Computed values

Calculations on the (110) face of α-Li$_{2}$O (outermost layer half a plane of Li$_{2}$O, subsurface Li$_{2}$O) with DFT (r2SCAN) yield a theoretical surface band gap of 3.48 eV.
Calculations on the (210) face of cubic MgO (Fm$\bar{3}$m) (outermost layer MgO, subsurface MgO) with DFT (r2SCAN) yield a theoretical surface band gap of 3.98 eV.
Calculations on the (40$\bar{1}$) face of monoclinic Sc$_{2}$GeTe$_{4}$ (C2/m) (outermost layer half a plane of Ge, subsurface Te) with r2SCAN+rVV10 yield a theoretical surface band gap of 0.46 eV.
Calculations on the (100) surface of La3InO6 (Cmc21) (ending in half a plane of O over La, half a plane of O and LaInO2) with DFT (r2SCAN) yield a theoretical surface band gap of 2.99 eV.
Calculations on the (021) face of gamma0-Li$_{2}$ZnSiO$_{4}$ (outermost layer 2 Li, subsurface 2 O) with DFT (r2SCAN) yield a theoretical surface band gap of 3.45 eV.
With r2SCAN+U, we obtain for the (001) face of orthorhombic AgNiF$_{3}$ (Cmcm) (outermost layer half a plane of AgF, subsurface F) a theoretical surface band gap of 2.00 eV.
With DFT (r2SCAN), we obtain for the (100) face of tetragonal Y$_{2}$Ge$_{2}$O$_{7}$ (outermost layer O (out of YGeO$_{2}$), subsurface half a plane of O, half a plane of O, YGeO (out of YGeO$_{2}$) and Y) a theoretical surface band gap of 3.45 eV.
Calculations on the (131) face of monoclinic Sr$_{6}$Te$_{3}$SeS$_{2}$ (C2/m) (outermost layer Sr$_{6}$Te$_{3}$SeS$_{2}$, subsurface Sr$_{6}$Te$_{3}$SeS$_{2}$) with r2SCAN+rVV10 yield a theoretical surface band gap of 2.03 eV.